DFT results

formula  symmetry  case  method  result
MgGeO3  Cm  Ga substituting for Ge (6-fold site), 1 in 6  GGA-PBEsol  lattice constant a 12.64 Å; lattice constant b 2.988 Å; lattice constant c 5.954 Å; mean distance from the doped site to its 6 nearest neighbours 2.037 Å; change in volume per atom 1.035 %
AlGa2N3  No. 8  -  GGA-PBE  lattice constant a 11.73 Å; lattice constant b 3.188 Å; lattice constant c 7.565 Å; β of the conventional cell 105.1 °